- amorphous Si$_3$N$_4$ with 4.3 NH$_2$ and 4.3 NH per 100 Å² of surface, reaction Ru(PhEt)(Et-chd) → Ru(PhEt)* + Et-chd (Ru(PhEt)(Et-chd) = (1-ethyl-1,4-cyclohexadiene)(ethylbenzene)ruthenium) at a full inhibitor layer of acetic acid (bound by AcOH + NH2* → C2H3O2* + NH3; 4.3 per nm²), 1.16 nm² surface unit cell, gas-phase pressure of 10 Pa: transition-state theory on r2SCAN+rVV10 (remark: not checked against measurements; crowded by its periodic images; from a constrained structure, not a true saddle; its edge-sharing tetrahedra may be unusually reactive; one patch of a glass that a learned potential made; the products lie above the transition state; the slab has a lower form; with estimated vibrations) log10 of the prefactor of the reaction from the adsorbed state in s⁻¹ (250 °C) 16.0, log10 of the rate constant of the reaction from the adsorbed state in s⁻¹ (250 °C) -10.8
- clean Ru(0001) surface, reaction HfCpCl3 → C5H4Cl3Hf* + H* (by C-H scission; HfCpCl3 = trichloro(cyclopentadienyl)hafnium) at a full inhibitor layer of butanethiol (bound by BuSH → C4H9S* + ½ H2; 5.7 per nm²), 1.57 nm² surface unit cell, gas-phase pressure of 10 Pa: transition-state theory on r2SCAN+rVV10 (remark: not checked against measurements; from a constrained structure, not a true saddle; the inhibitors move aside, over an unknown barrier; with estimated vibrations) log10 of the prefactor of the reaction from the adsorbed state in s⁻¹ (250 °C) 12.0, log10 of the rate constant of the reaction from the adsorbed state in s⁻¹ (250 °C) -37.6
- non-crystalline TiO$_2$ with 4.1 surface OH groups per square nanometer, reaction O-H* + Hf(NMe2)4 → O-Hf(NMe2)3* + HNMe2 (Hf(NMe2)4 = tetrakis(dimethylamido)hafnium) at a full inhibitor layer of butylphosphonic acid (bound by BuPO3H2 + OH* → PC4H10O3* + H2O; 3.4 per nm²), less one molecule per cell,, 1.46 nm² surface unit cell, gas-phase pressure of 10 Pa: transition-state theory on r2SCAN+rVV10 (remark: not checked against measurements; an unconfirmed saddle; one patch of a glass that a learned potential made; the reference layer relaxed to a lower form; with estimated vibrations) log10 of the prefactor of the reaction from the adsorbed state in s⁻¹ (250 °C) 13.1, log10 of the rate constant of the reaction from the adsorbed state in s⁻¹ (250 °C) 5.7
- amorphous HfO2 with 6.7 OH per nm², reaction [C6H5S]* + HfCp(NMe2)3 → NMe2* + [C6H5S]Hf(C5H5)(NMe2)2 (HfCp(NMe2)3 = (cyclopentadienyl)tris(dimethylamido)hafnium) at a full inhibitor layer of benzenethiol (bound by PhSH + OH* → C6H5S* + H2O; 4.2 per nm²), less one molecule per cell,, 1.19 nm² cell, gas at 10 Pa: transition-state theory on r2SCAN+rVV10 (remark: not checked against measurements; from a constrained structure, not a true saddle; one patch of a glass that a learned potential made; with estimated vibrations) log10 of the prefactor of the reaction from the adsorbed state in s⁻¹ (250 °C) 8.1, log10 of the rate constant of the reaction from the adsorbed state in s⁻¹ (250 °C) -7.5
- clean W(110) surface, reaction [C2H5O]* + Mo(CO)6 → [C2H5O]Mo(CO)5* + CO at a full inhibitor layer of ethanol (bound by EtOH → C2H5O* + ½ H2; 6.7 per nm²), less one molecule per cell,, 1.48 nm² surface unit cell, gas-phase pressure of 10 Pa: transition-state theory on r2SCAN+rVV10 (remark: not checked against measurements; from a constrained structure, not a true saddle; the reference layer relaxed to a lower form; with estimated vibrations) log10 of the prefactor of the reaction from the adsorbed state in s⁻¹ (250 °C) 10.0, log10 of the rate constant of the reaction from the adsorbed state in s⁻¹ (250 °C) -24.9
- amorphous SiO2 with 4.1 OH per nm², reaction O-[C3H9Si]* + AlMe3 → O-AlMe2* + [C3H9Si]Me (AlMe3 = trimethylaluminium) at a full inhibitor layer of (dimethylamino)trimethylsilane (bound by SiMe3(NMe2) + H* → SiC3H9* + C2H7N; 2.8 per nm²), less one molecule per cell,, 1.45 nm² cell, gas at 10 Pa: transition-state theory on r2SCAN+rVV10 (remark: not checked against measurements; one patch of a glass that a learned potential made; the slab has a lower form; with estimated vibrations) log10 of the prefactor of the reaction from the adsorbed state in s⁻¹ (250 °C) 13.1, log10 of the rate constant of the reaction from the adsorbed state in s⁻¹ (250 °C) -7.3
- clean Cu(111) surface, reaction [C6H5N]H* + SiH3(NiPr2) → [C6H5N]SiH3* + HNiPr2 (SiH3(NiPr2) = (diisopropylamino)silane) at a full inhibitor layer of aniline (bound by aniline → C6H6N* + ½ H2; 5.4 per nm²), 1.48 nm² surface unit cell, gas-phase pressure of 10 Pa: transition-state theory on r2SCAN+rVV10 (remark: not checked against measurements; from a constrained structure, not a true saddle; with estimated vibrations) log10 of the prefactor of the reaction from the adsorbed state in s⁻¹ (250 °C) 12.4, log10 of the rate constant of the reaction from the adsorbed state in s⁻¹ (250 °C) -48.1
- hydroxylated m-ZrO$_2$($\bar{1}$11) with 4.5 bridging OH/nm², reaction [C6H5N]H* + Hf(NMe2)4 → [C6H5N]Hf(NMe2)3* + HNMe2 (Hf(NMe2)4 = tetrakis(dimethylamido)hafnium) at a full inhibitor layer of aniline (bound by aniline + OH* → C6H6N* + H2O; 2.3 per nm²), less one molecule per cell,, 1.33 nm² surface unit cell, gas-phase pressure of 10 Pa: transition-state theory on r2SCAN+rVV10 (remark: not checked against measurements; from a constrained structure, not a true saddle; the top may be a constrained point on the way into the layer; with estimated vibrations) log10 of the prefactor of the reaction from the adsorbed state in s⁻¹ (250 °C) 7.4, log10 of the rate constant of the reaction from the adsorbed state in s⁻¹ (250 °C) 5.5
- clean Co(0001) surface, reaction Ru(tmm)(CO)3 → Ru(tmm)(CO)2* + CO* (Ru(tmm)(CO)3 = tricarbonyl(trimethylenemethane)ruthenium) at a full inhibitor layer of acetic acid (bound by AcOH → C2H3O2* + ½ H2; 6.8 per nm²), less one molecule per cell,, 1.47 nm² surface unit cell, gas-phase pressure of 10 Pa: transition-state theory on r2SCAN+rVV10 (remark: not checked against measurements; from a constrained structure, not a true saddle; the inhibitors move aside, over an unknown barrier; the top may be a constrained point on the way into the layer; with estimated vibrations) log10 of the prefactor of the reaction from the adsorbed state in s⁻¹ (250 °C) 12.6, log10 of the rate constant of the reaction from the adsorbed state in s⁻¹ (250 °C) -4.2
- H-passivated Ge(100)-2×1 with each dimer atom bonded to one H, reaction Ge-H* + SiH3Cl → Ge-SiH3* + HCl, 1.28 nm² surface unit cell, gas-phase pressure of 10 Pa: transition-state theory on r2SCAN+rVV10 (remark: this method missed its lab check on sticking probabilities; with estimated vibrations) log10 of the prefactor of the reaction from the adsorbed state in s⁻¹ (250 °C) 12.9, log10 of the rate constant of the reaction from the adsorbed state in s⁻¹ (250 °C) -3.0
- Cu native-oxide surrogate, Cu$_2$O(100) with 5.6 bridging OH per square nanometer, reaction O-H* + Ru(C6H6)(chd) → O-Ru(C6H6)(chd·H)* (Ru(C6H6)(chd) = (benzene)(1,3-cyclohexadiene)ruthenium), 1.43 nm² surface unit cell, gas-phase pressure of 10 Pa: transition-state theory on r2SCAN+rVV10 (remark: this method missed its lab check on sticking probabilities; a lower path may exist; with estimated vibrations) log10 of the prefactor of the reaction from the adsorbed state in s⁻¹ (250 °C) 11.6, log10 of the rate constant of the reaction from the adsorbed state in s⁻¹ (250 °C) -1.0
- amorphous WO$_3$ with an OH density of 4.1 nm⁻², as a model of native W oxide, reaction O-[C5H13O2Si]* + Ru(EtCp)2 → O-Ru(EtCp)* + [C5H13O2Si]EtCp (Ru(EtCp)2 = bis(ethylcyclopentadienyl)ruthenium) at a full inhibitor layer of trimethoxy(propyl)silane (bound by Si(nPr)(OMe)3 + H* → SiC5H13O2* + CH4O; 2.0 per nm²), 1.46 nm² surface unit cell, gas-phase pressure of 10 Pa: transition-state theory on r2SCAN+rVV10 (remark: not checked against measurements; a structure isn't fully relaxed; from a constrained structure, not a true saddle; one patch of a glass that a learned potential made; with estimated vibrations) log10 of the prefactor of the reaction from the adsorbed state in s⁻¹ (250 °C) 13.2, log10 of the rate constant of the reaction from the adsorbed state in s⁻¹ (250 °C) -43.4